Computed values

Calculations on TaGaCo2 (I4/mmm) with GGA-PBEsol yield a magnetization M of 0.5 μB per atom.
Calculations on trigonal SrRuTeO6 (P312) (at 5 GPa) with r²SCAN yield a magnetization M of 0.2 μB per atom.
With BEEF-vdW, we obtain for hexagonal Fe3GaZn2 (P6/mmm) (remark: not the ground state) a magnetization M of 0.0 μB per atom.
With HSE, we obtain for tetragonal Ba3Ti2S6 (I4/mmm) (+0.5% biaxial strain in the (001) plane) a magnetization M of 0.2 μB per atom.
With r²SCAN, we obtain for hexagonal TaCuNi (P6_3/mmc) (on the lattice of TaIrNi) a magnetization M of 0.0 μB per atom.
With PBEsol+U+SOC, we obtain for orthorhombic Mg2ZnCu2O5 (Imm2) a magnetization M of 0.2 μB per atom.
With HSE03, we obtain for CuBrCl (P21/m) (remark: doubtful) a magnetization M of 0.3 μB per atom.
With BLYP, we obtain for PdNi2Zn (P4/mmm) a magnetization M of 0.3 μB per atom.